DFT results

formula  symmetry  case  method  remark  result
amorphous phase of In-Ga-Zn-O with 3:1:1 cation stoichiometry  -  O atom (bonded to 4 In; 2.97 Å from the defect) at interstitial H (charge -1; as a hydroxyl; nearest metals Zn at 2.5 Å, In at 2.6 Å, In at 2.6 Å, Ga at 2.6 Å and In at 2.9 Å)  r2SCAN  not checked against measurements; a learned potential made the glass; metals trap two of the electrons, and in HSE06 such forms are almost never as stable as charge +1; includes a lasting rearrangement of the glass; without the cell's charged background, about 0.2 eV higher per unit of positive charge; with the core hole its sign may differ  initial-state O 1s binding-energy shift (relative to its element's mean in the defect-free film) 0.06 eV; initial-state O 1s binding-energy shift (relative to the same atom without the defect) -0.06 eV
anatase TiO2(001) hydroxylated to 4.7 terminal OH per nm²  -  etch step *Ti + *OH + HI(g) → *Ti-I + H2O(g) (HI turning OH into H2O), surface unit cell of 1.28 nm²  r²SCAN+rVV10  -  length of the new Ti-I bond in the product 2.75 Å
GeCl4 + GeH4 → GeHCl3 + GeH3Cl (gas-phase ligand exchange)  -  -  transition-state theory with Eckart tunneling on ωB97M-V//ωB97X-D3(BJ)  not checked against measurements  log10 of the rate constant in cm³ molecule⁻¹ s⁻¹ (100 °C, high-pressure limit) -38.9; log10 of the rate constant in cm³ molecule⁻¹ s⁻¹ (200 °C, high-pressure limit) -33.4; log10 of the rate constant in cm³ molecule⁻¹ s⁻¹ (300 °C, high-pressure limit) -29.8; log10 of the rate constant in cm³ molecule⁻¹ s⁻¹ (400 °C, high-pressure limit) -27.2
hydroxylated bixbyite In2O3(111) with 3.4×10¹⁴ cm⁻² bridging OH groups  -  reaction OH* + AcOH → OAc* + H2O (surface group's replacement), surface cell area 1.78 nm²  HSE06-D3(BJ)//r²SCAN+rVV10  not checked against measurements; the product isn't quite the equation's  reaction energy (from the separated reactants to the separated products) -0.91 eV; reaction energy (from the separated reactants to the adsorbed products, before desorption) -1.60 eV; desorption energy of the gaseous product 0.69 eV
(10-14) surface of MnCl2  -  reaction Mn(CH3COO)* + Cl* → Mn vacancy + MnCl(CH3COO)(g) at a top Mn atom (originally bonded to 5 Cl), surface unit cell of 1.58 nm²  r²SCAN+rVV10  not checked against measurements  desorption energy of the etch product 2.94 eV
gallium arsenide  -  Ag_Ga, total spin moment of 2 μB in the 0 charge state and 1 μB in the -1 charge state  r2SCAN  such values missed their lab check  emission width at 0 K (hole capture at charge -1) 0.08 eV
bare TiN(100) surface  -  reaction WCl5 → WCl4* + Cl* (dissociative adsorption), surface cell area 1.16 nm²  transition-state theory on r²SCAN+rVV10  this method missed its lab check on barriers; its electronic state is in doubt  log10 of the rate constant of crossing the barrier in s⁻¹ (from the adsorbed state, 100 °C) 0.3; log10 of the rate constant of crossing the barrier in s⁻¹ (from the adsorbed state, 200 °C) 2.9; log10 of the rate constant of crossing the barrier in s⁻¹ (from the adsorbed state, 300 °C) 4.6; log10 of the rate constant of crossing the barrier in s⁻¹ (from the adsorbed state, 400 °C) 5.9
indium arsenide  F-43m  under uniaxial compression along [110], all other stress components relaxed  RPBE  not checked against measurements; in r2SCAN an instability sets in before the peak  ideal compressive strength (first peak of the true stress) 12.5 GPa; engineering compressive strain at the peak stress 17 %
La2O3 (amorphous)  -  reaction La-O + NH3 → La-NH2 + H-O of one molecule with one La-O bond, one representative scissile bond (2.46 Å), attacked La centre bound to 7 O, leaving-group O bound to 4 La at 104°, 106° and 135° to the scissile bond  PBE0-D3(BJ) on r²SCAN+rVV10 geometries  barely checked against measurements; a learned potential made the glass; other bonds change too; probably about 0.2 eV too low, to judge by coupled cluster on molecules; the search is unsure in glasses with a metal; the attacked bond doesn't fully break; includes a lasting rearrangement of the glass  transition-state energy (relative to the free gas and the empty glass) 0.53 eV
substrate-free HfO2 film with a thickness of 2 cation layers, cut parallel to the (001) plane of the polar Pca21 crystal  -  bulk P ∥ c, 1×2 cell, 1 × (O²⁻ addition at the +P face, O²⁻ removal at the −P face) per 52 Å² cell, ±P as cut  one-shot HSE06 on r²SCAN+rVV10 orbitals and geometries  not checked against measurements; the film left that phase as it relaxed, and what it became depends on the search; rough, as the bare film leaves this phase  energy change from the bare film (per pair of charges put on the faces, negative if favorable) -0.630 eV
the reaction MoCp(NO)* → Mo(Cp)* + NO* on Mo(111)  -  -  harmonic transition-state theory on optB88-vdW//rev-vdW-DF2  the same calculation in rev-vdW-DF2 missed its lab check on barriers; only an estimate, as no saddle converged  log10 of the forward rate constant in s⁻¹ (200 °C) 9.3; log10 of the forward rate constant in s⁻¹ (300 °C) 9.8; log10 of the forward rate constant in s⁻¹ (400 °C) 10.1
diamond(100)-(2×1), with one H on each dimer atom, after replacing 15.8 H per nm² by Br  -  reaction H(surface) + 1/2 Br2(g) → Br(surface) + 1/2 H2(g), surface unit cell of 1.01 nm²  r²SCAN+rVV10  this method missed its lab check on metals; a rebuilt layer, which a real surface needn't reach  mean reaction energy (from zero up to this coverage) 1.59 eV
silicon  -  (Si_i–Bi_Si) defect complex, total spin moment of 0 μB in the +3 charge state and 1 μB in the +2 charge state  HSE06  one charge is never the lowest (negative U); the pair isn't bound at some charges; such values missed their lab check  relaxation energy (charge +3, from the geometry of charge +2) 0.32 eV; Huang Rhys factor (charge +3, from the geometry of charge +2) 17; effective phonon energy (charge +3, along the +3/+2 configuration coordinate) 19 meV; relaxation energy (charge +2, from the geometry of charge +3) 0.17 eV; Huang Rhys factor (charge +2, from the geometry of charge +3) 9.2; effective phonon energy (charge +2, along the +3/+2 configuration coordinate) 19 meV
a-Ga-Zn-O (cation ratio Ga:Zn = 1:1)  -  Zn atom (with a share of the trapped electrons; neighbours O at 1.85 and 2.36 Å; nearest metal Ga at 2.39 Å; 1.89 Å from the defect) at an O vacancy (charge 0; the missing O was bonded to 2 Ga and 1 Zn; nearest metals Ga at 1.7 Å, Zn at 1.9 Å, Ga at 2.9 Å, Ga at 3.0 Å and Ga at 3.6 Å)  HSE06 on r²SCAN geometries  such values missed their lab check; a learned potential made the glass; includes a lasting rearrangement of the glass  quadrupole coupling C_Q of ⁶⁷Zn -56.1 MHz; field-gradient asymmetry η 0.33
low-cristobalite SiO2 (101) facet terminated by single silanols at 4.9/nm²  -  V atom (in Cl2HOV; bonded to O and 2 Cl, and to O of the surface) of the adsorbed product of the step O-VCl3* + H2O → O-VCl2(OH)* + HCl (earlier: VCl4 binds at O-H and loses Cl as HCl), at a coverage of 0.61/nm²  r²SCAN ΔSCF on r²SCAN+rVV10 geometries  its lab check passed, but had no case like this; its calibration, in a metal, may not carry over; the product may have lower forms; less sure, as electrons probably drifted into a level that the hole pulls down; about the mean of a spin-split line; less sure for a transition metal in a compound  core-level V 2p3/2 binding energy (from the vacuum level of the adsorbate-free surface, calibrated to one measured line) 522.51 eV
gallium nitride  -  (S_N–Fe_Ga) defect complex, charge 0, spin 2, about Cs symmetry, nucleus: S with 3 Ga at 2.23 to 2.24 Å and 1 Fe at 2.29 Å, part of the defect, 2.29 Å from the atom with the most spin  PBEsol on HSE06 geometries  the isotropic part lacks core polarization  isotropic ³³S hyperfine coupling a 13.3 MHz; axial ³³S hyperfine coupling b (A∥ = a + 2b) 1.42 MHz